When O-deficient site (V_O) with added H close to the a-HfO₂/a-InGa₃Zn₂O₈ interface (a-HfO₂ side of interface 1, d = 5.8 Å) is calculated with DFT (r2SCAN) (remark: one site in one model; shallow levels aren't counted; the passivant doesn't stay bonded at the defect), the most stable charge state over the full E_F range of the a-InGa₃Zn₂O₈ bandgap is 3 e.